{"compound": "monoclinic InGaZnO4 (IGZO)", "space_group": "P2/m", "system": "Sn_{Ga}–Zn_{Ga} center, Ga and Zn ordered in rows, charge +1, spin 1/2, about C1 symmetry, nucleus: In with 6 O at 2.15 to 2.23 Å, 4.64 Å from the atom with the most spin", "method": "PBEsol on HSE06 geometries", "e²Qq/h of ¹¹⁵In [MHz]": 179, "N↑ − N↓ in the atom's Voronoi cell [electrons]": 0.000}
{"compound": "beta-Ga2O3", "space_group": "C2/m", "system": "P on O's site, on the O site with 4 Ga neighbours at a mean 2.01 Å, net spin 0 μB at charge +5 and 1 μB at charge +4", "method": "HSE06", "remark": "it has rearranged away from the named sites; the same atoms are lower as another defect; one charge is never the lowest (negative U); an unsure charge correction; from an extrapolated curve; such barriers missed their lab check, and real ones can be far lower", "classical barrier for electron capture at charge state +5 (configuration-coordinate diagram) [eV]": 0.06, "E_b (Marcus), electron capture, q = +5 [eV]": 0.06}
{"compound": "HF2⁻-induced splitting of Si(OH)3-OSiH3 (SiO2 model cluster) at its Si–O bond under aqueous conditions", "system": "6 extra explicit H2O, [etchant] = 1 M, associative pathway", "method": "r²SCAN-D4/SMD//B3LYP-D4", "remark": "this method missed its lab check; the change with temperature is unreliable", "log10 k (Eyring, per bond, k in s⁻¹, 80 °C, 1 M etchant)": 4.4}
{"compound": "hydroxylated α-cristobalite SiO2(101) (single silanols, 4.9 OH/nm²)", "system": "C atom (in a molecule with no bond to the surface; bonded to H, 2 C and Ru; one of 5 alike) of intact adsorbed RuCpEt(CO)2, areal coverage of 0.61 per square nanometer", "method": "r²SCAN ΔSCF on r²SCAN+rVV10 geometries", "remark": "its lab check passed, but had no case like this", "E_B(C 1s) (adsorbate-free surface E_vac = 0, calibrated to one experimental line) [eV]": 290.73}
{"compound": "amorphous In-Ga-Zn-O (In:Ga:Zn = 1:2:1)", "system": "O atom (bonded to 1 In, 1 Ga and 2 Zn; 3.23 Å from the defect) at an O vacancy holding one H (charge -1; as H on metal; the missing O was bonded to 1 In and 2 Zn; nearest metals Zn at 1.7 Å, Zn at 1.9 Å, In at 2.3 Å, Ga at 3.3 Å and Ga at 3.7 Å)", "method": "HSE06 on r²SCAN geometries", "remark": "such values missed their lab check; a learned potential made the glass; metals trap two of the electrons, and in HSE06 such forms are almost never as stable as charge +1", "¹⁷O C_Q [MHz]": -0.93}
{"compound": "A-type lanthana", "system": "Fe_{La} center, total magnetic moment 6 μB for q = +1 and 5 μB for q = 0", "method": "HSE06", "remark": "the host also self-traps holes; from an extrapolated curve; such barriers missed their lab check, and real ones can be far lower", "classical hole-capture energy barrier from the crossing of the configuration-coordinate curves, initial charge 0 [eV]": 0.02, "Marcus-theory energy barrier to hole capture, initial charge 0 [eV]": 0.03}
{"compound": "monoclinic ZrO2", "space_group": "P21/c", "system": "Hf on Zr's site next to Si on Zr's site, charge -1, spin 1/2, about C1 symmetry, nucleus: Hf with 7 O at 2.04 to 2.26 Å, part of the defect, 3.45 Å from the atom with the most spin", "method": "r²SCAN on HSE06 geometries", "remark": "the isotropic part lacks core polarization", "¹⁷⁷Hf isotropic hyperfine parameter a_iso [MHz]": 14.3, "axial part (A∥ − A_iso)/2 of the ¹⁷⁷Hf hyperfine tensor [MHz]": 0.88}
{"compound": "InP (indium(III) phosphide)", "system": "In_{i} center, total magnetic moment 1 μB for q = +2 and 0 μB for q = +1", "method": "r2SCAN", "remark": "such energies were too low in their lab check", "vertical photoluminescence energy for electron capture at charge +2 [eV]": 0.27, "vertical photoionisation energy for electron release from charge state +1 [eV]": 0.60, "vertical transition energy for radiative hole capture, initial charge state +1 [eV]": 0.43, "vertical hole photoionization energy of the defect in charge state +2 [eV]": 0.76}
{"compound": "reaction Al(C2H5)Cl2* → AlCl2* + C2H5* on Al/Cu-terminated η2-CuAl(001) (axes b < c < a)", "method": "optB88-vdW//rev-vdW-DF2", "remark": "this method puts whole depositions too far uphill", "reaction energy E_rxn, non-interacting separate adsorbates [eV]": 0.22}
{"compound": "dissociation of adsorbed Al(CH3CH(CH2)CH3)3I into adsorbed Al(CH3CH(CH2)CH3)2I and adsorbed CH3CH(CH2)CH3 on Al-terminated D0₂₃-ZrAl3(110)", "method": "harmonic transition-state theory on rev-vdW-DF2", "remark": "this method missed its lab check on barriers; an earlier saddle may be higher; the saddle is mainly another motion than the bond's breaking", "base-10 logarithm of the per-site reverse rate constant in s⁻¹ at 300 °C and unit coverages": 2.0}
{"compound": "adsorbate-free rutile-type GeO2(110)", "system": "ordered monolayer of the amine C12H27N (R-NH2 → RNH2*, R = dodecyl), 1-molecule cell, 2.8 molecules/nm²", "method": "r²SCAN+rVV10 on rev-vdW-DF2 geometries", "remark": "not checked against measurements; sensitive to the slab's thickness", "reaction energy per molecule relative to the uncoated surface and gas-phase molecules (negative = favorable) [eV]": -2.92}
{"compound": "reaction HCOOH* → HCO* + OH* on Ir(111) precovered with 2.5 Me-amd per nm²", "system": "1.61 nm² cell, Me-amd: N,N'-dimethylacetamidinate", "method": "rev-vdW-DF2", "remark": "this method missed its lab check on clean surfaces' barriers", "activation energy from the adsorbed reactant [eV]": 0.41, "reverse activation energy relative to the separately adsorbed products [eV]": 0.21}
{"compound": "an O vacancy near the interface of nitrided SiO2 on the polar faces of 4H-SiC", "system": "0.4 Å into the amorphous SiO2 from interface 1, the Si face, (0001), of 4H-SiC against nitrided SiO2, total charge 0, reaction: Si-Si + HCl → Si-Cl + H-Si", "method": "HISS", "remark": "one path at one site in one model; may include a change elsewhere in the stack; not checked against measurements", "forward reaction barrier [eV]": 0.93, "activation energy of the reverse reaction [eV]": 2.10, "reaction energy, ΔE [eV]": -1.17}
{"compound": "cubic Mo3Si (trimolybdenum silicide)", "space_group": "Pm-3n", "system": "vanadium interstitial", "method": "optB86b-vdW on r²SCAN geometries", "remark": "not checked against measurements", "V defect formation energy (reference: elemental bulk V) [eV]": 5.93}
{"compound": "cubic AlMo3", "space_group": "Pm-3n", "system": "vacancy-assisted chromium migration, Mo-site substitutional–vacancy pair, vacancy also on the Mo site", "method": "PBEsol on r²SCAN geometries", "remark": "not checked against measurements", "vacancy–solute binding energy, positive for attraction [eV]": 0.05}
{"compound": "luzonite-type AlAs4Ga3", "system": "Mg_{i} center, chemically ordered alloy", "method": "DD-RSH-CAM", "nearest-neighbour Mg–As distance, charge state +2 [Å]": 2.53}